Calculated properties

With r2SCAN, we obtain for CrCoIrPdPtZn3 [P4/nmm] an enthalpy of formation of -0.34 eV per atom.

With r2SCAN, we obtain for Ga7Ni12GeAs4 [P-6m2] an enthalpy of formation of -0.32 eV per atom.

Calculations on MoHgSe2 [R3m] with r2SCAN+rVV10 yield a theoretical energy gap of 0.72 eV.

Calculations on Sc4YN5 [R-3m] with r2SCAN yield a theoretical direct band gap of 1.16 eV.